DFT results

Hg2 Mg1 S1 Te2 [Cm] / PET-OMAD-S (machine-learned potential) (remark: without LO-TO splitting) / highest-frequency Γ mode without LO–TO splitting: 334 cm⁻¹
Ga2 Ir1 O6 [Pnnm] / HSE06 (remark: doubtful: the average over energy may be far from the value at the Fermi level itself, and can even change the other way) / electronic DOS in a window of about ±0.4 eV centered on the Fermi energy: 0.127 states/eV per atom
Pd2Si3 [P63/mmc] / PET-OMAD-S (machine-learned potential) / lowest zone-centre optic mode frequency (negative when imaginary): 49.19 cm⁻¹
Mg1 Se4 Te2 Zn5 [P31m] / HSE06 / E_form: -0.86 eV/atom